First-principles data

Q: What does r2SCAN on r2SCAN+rVV10 geometries give for a C atom (in C2H5Cl3Ta; bonded to 2 H, C and Ta) of the adsorbed product of the step O-TaCl4* + BEt3 → O-TaEtCl3* + BEt2Cl (earlier: TaCl5 binds at O-H and loses Cl as HCl) on low-cristobalite SiO2 (101) facet terminated by single silanols at 4.9/nm² (0.61 nm⁻² coverage) (remark: the product may have lower forms)?
A: The Bader effective charge of carbon in the ground state is -0.43 e, the Bader charge of C with the core hole (hole charge included) is -1.23 e and the gain in QTAIM electron population of the adsorbate due to the core hole (exaggerates the charge transfer) is 0.15.